GaAs, V_Ga, charge -1, spin 1, about C3v symmetry, nucleus: As with 3 Ga at 2.44 to 2.46 Å, with the most spin, mean of 3 alike; r2SCAN on HSE06 geometries (remark: probably depends on the cell's size; rough, as it's sensitive to the k-mesh); ⁷⁵As nuclear quadrupole coupling constant 35.9 MHz